First-principles data

In₆Se₅S, two-dimensional crystal, +2% uniaxial strain along a shortest lattice vector, other dimensions held by r²SCAN+D3(BJ) -> VBM depth below vacuum 6.24 eV